Calculated properties

At the DFT (PBEsol) level, a sheet of InSbSeTe2 [R3m] (2 layers) (remark: doubtful) shows an electron affinity of 4.37 eV.
At the DFT (PBE) level, a freestanding sheet of W3S4Se2 (remark: doubtful) shows an electron affinity of 4.03 eV.